Computed values

radium thorium nitride (RaThN2) (P63/mmc, No. 194) (temperature: 300) was studied in Boltzmann equation in PBEsol, where its directionally averaged phonon thermal conductivity at 300 K calculated with PBEsol equals 3.25 W/m·K.